{"formula": "Ir(111)-(2×2)-O (θ = 1/4, fcc sites)", "case": "surface Ir atom (bonded to 9 Ir, and to O of the adsorbate; 1.2 Å below the adsorbate-free surface's top heavy atom; one of 2 alike) beside intact adsorbed SO2, 0.98 nm⁻² coverage", "xc": "r²SCAN+rVV10", "remark": "a bond of the surface opens", "shortest Ir–Ir bond [angstrom]": 2.67, "length of the longest iridium–iridium bond [angstrom]": 2.75, "Ir(surface)-O(adsorbate) bond distance [angstrom]": 2.06}